Calculated properties

Al3NiW2 (R-3m, rhombohedral) by DFT-HSE06 => volume 13.6 Å³ per atom
BrS4Sb2Sc (C2/m, monoclinic) by DFT-PBEsol => static dielectric constant 40.8
CuMoPtTa (Pmmm, orthorhombic) by PET-OMAD-S (machine-learned potential) => volume 14.6 Å³ per atom
AlB3P4 (Cm, monoclinic), +1.6% biaxial strain in the (010) plane by DFT-r2SCAN => theoretical band gap 0.59 eV
TiMo2V (F-43m) by DFT-r2SCAN => theoretical band gap 0.00 eV
AgBSe2 (Cc, monoclinic), at 2 GPa by DFT-HSE06 => volume 21.8 Å³ per atom
InB4NP4 (R3m) by DFT-PBEsol => electron effective mass 0.37 electron masses
KCs2P (Fm-3m) by DFT-HSE06 => theoretical smallest direct gap 1.643 eV, hole mass (harmonic mean over directions) 0.989 m_e
ordered CaS0.5Te0.5 (R3m, rhombohedral) by DFT (LDA) => formation energy -1.64 eV per atom
BaIrO6Si (P312, trigonal), +1% uniaxial strain along [11-20] by HSE03 => volume 13.8 Å³ per atom
ordered Mg0.5Zn0.5In2O4 (F-43m, cubic), -2.25% uniaxial strain along [111], other dimensions held by DFT-r2SCAN => energy relative to the unstrained cell 5.223 meV/atom, uniaxial stress, positive in tension -5.895 GPa
AlAs2BGaN (Cm, monoclinic) by HSE12 (remark: doubtful: the cell and its end members may not have kept one structure) => energy of mixing from GaB2NAs2 and GaAl2NAs2 in the P3m1 structure 96.20 meV/atom
HfN4V2W (Pmm2, orthorhombic) by DFT-PBEsol (remark: without LO-TO splitting) => highest zone-center phonon 739 cm⁻¹
ordered Ga0.5Al0.5P0.25Sb0.75 (Amm2, orthorhombic) by DFT-PBEsol (remark: without LO-TO splitting) => highest zone-center phonon 379 cm⁻¹
Cu3S2Te2Ti (Cmm2, orthorhombic) by DFT-r2SCAN => formation energy -0.59 eV per atom
NaBeSb (P4/nmm) by DFT-r2SCAN => formation energy -0.26 eV per atom